We ran r²SCAN+rVV10 on the P4₂/mnm TaO₂(100)/Fm-3m HfO₂(110) interface and found that its shortest interatomic distance across the interface is 1.89 Å and its interface dipole (ID) is 2.56 eV.
We ran r²SCAN+rVV10 with HSE06 band edges on Fm-3m ScN(100) on F-43m AlSb(100) and found that its valence-band edge of ScN above that of AlSb is -0.637 eV and its conduction-band edge of ScN above that of AlSb is -1.27 eV.
When a TaS₂ contact to 1L-ZrSe₂ is calculated with r²SCAN+rVV10, the unrelaxed work of separation W_sep is 0.267 J/m^2, the interfacial spacing is 3.31 Å, the contact work function is 6.13 eV and the vacuum level change (sheet-covered minus bare surface) is -0.179 eV.
We ran r²SCAN with HSE06 band edges on InZr on amorphous Al2O3 (remark: a learned potential made the glass; doubtful) and found that its φBp is 4.64 eV.
We ran HSE06 with r²SCAN's spin-orbit shift on an YOI/HfNI heterobilayer and found that its theoretical band gap Eg of HfNI is 1.37 eV and its theoretical band gap Eg of YOI is 4.44 eV.
When InOBr on GeSe is calculated with r²SCAN+rVV10 with HSE06 band edges, the conduction-band edge of InOBr above that of GeSe is -1.12 eV.
When the Pbca PdS₂(001)/Amm2 BaTiO₃(100) interface is calculated with r²SCAN+rVV10, the work of interfacial separation is 0.752 J/m^2, the shortest interatomic distance across the interface is 2.68 Å and the interface dipole (ID) is -0.612 eV.
When the Fm-3m NbN(100)/Im-3m W(100) interface is calculated with r²SCAN+rVV10, the work of interfacial separation is 6.77 J/m^2, the shortest interatomic distance across the interface is 2.09 Å and the work function of NbN minus that of W is -0.962 eV.
We ran r²SCAN+rVV10 on the Fd-3m LiGa(110)/I4₁/amd HfSiO₄(100) interface (remark: this method failed a lab check: work of separation) and found that its work of interfacial separation is 1.05 J/m^2.
When the Fm-3m ScSb(100)/Immm Na₂PtO₂(010) interface is calculated with r²SCAN+rVV10, the shortest interatomic distance across the interface is 2.14 Å and the interface dipole (ID) is 1.74 eV.
We ran r²SCAN+rVV10 with HSE06 band edges on R-3m PdCoO₂(01-12) on a P2₁/c HfO₂(11-1) substrate (remark: this method failed a lab check: a barrier's change between two metals on one substrate) and found that its φBn is 2.74 eV and its φBp is 2.92 eV.
We ran r²SCAN+rVV10 with HSE06 band edges on P42/mnm GeO2(110) on Fm-3m CsH(110), fit 2 and found that its valence-band edge of GeO₂ above that of CsH is -2.86 eV and its conduction-band edge of GeO₂ above that of CsH is -2.34 eV.
When the P-1 Ca₂V₂O₇(101)/Pca2₁ ZrO₂(100) heterojunction, coincidence cell 2 is calculated with r²SCAN+rVV10 with HSE06 band edges, the valence-band edge of Ca₂V₂O₇ above that of ZrO₂ is 0.162 eV and the conduction-band edge of Ca₂V₂O₇ above that of ZrO₂ is -0.829 eV.
We ran r²SCAN+rVV10 with HSE06 band edges on P6/mmm LaCu₂(10-10) on a F-43m InP(110) substrate (remark: this method failed a lab check: a barrier's change between two metals on one substrate) and found that its φBn is 0.403 eV and its φBp is 0.978 eV.
We ran r²SCAN+rVV10 on the Fm-3m CaSe(100)/P6₃/mmc WSe₂(0001) interface and found that its work of interfacial separation is 0.326 J/m^2, its shortest interatomic distance across the interface is 3.66 Å and its interface dipole (ID) is -0.0676 eV.
We ran r²SCAN+rVV10 on the Fm-3m SrS(100)/I-42d CuInSe₂(110) interface and found that its work of interfacial separation is 0.392 J/m^2, its shortest interatomic distance across the interface is 2.61 Å and its interface dipole (ID) is -1.13 eV.
When R-3m MgCN2(01-12) on Pm-3m CsPbF3(100) is calculated with r²SCAN+rVV10 with HSE06 band edges, the valence-band edge of MgCN₂ above that of CsPbF₃ is 0.267 eV and the conduction-band edge of MgCN₂ above that of CsPbF₃ is 2.53 eV.
We ran r²SCAN with HSE06 band edges on V on Ge(001) and found that its φBn is 0.573 eV and its φBp is 0.0800 eV.
When KTaO₃/BaTi₀.₇₅Sn₀.₂₅O₃ grown on Ba₀.₅Pb₀.₅Zr₀.₅Ti₀.₅O₃(001) is calculated with a dielectric-dependent hybrid + spin-orbit coupling, the valence-band edge of KTaO3 above that of BaTi0.75Sn0.25O3 is 0.0459 eV, the theoretical band gap Eg of KTaO₃ is 3.61 eV and the theoretical band gap Eg of BaTi0.75Sn0.25O3 is 3.43 eV.
When I4/mmm VNi3(112) on P-3m1 SnS2(0001) is calculated with r²SCAN+rVV10 (remark: this method failed a lab check: work of separation), the work of interfacial separation is 2.41 J/m^2.
When I41/amd Mo2N(001) on P-4m2 CdZnTe2(001) [zincblende (100)], fit 3 is calculated with r²SCAN+rVV10 with HSE06 band edges (remark: this method failed a lab check: a barrier's change between two metals on one substrate), the φBn is 0.687 eV and the φBp is 0.843 eV.
When a PtSeS/WSSe heterobilayer is calculated with r²SCAN+rVV10, the Eb is 16.4 meV/Å², the interlayer spacing is 3.43 Å and the interfacial dipole shift is 0.161 eV.
When the Fm-3m Ag(100)/Ia-3 Gd₂O₃(110) interface is calculated with r²SCAN+rVV10, the shortest interatomic distance across the interface is 2.38 Å and the interface dipole (ID) is 1.60 eV.
We ran r2SCAN on AlGaAg₂S₄ in I-4 and found that its high-frequency dielectric constant ε∞ (r2SCAN) is 5.71.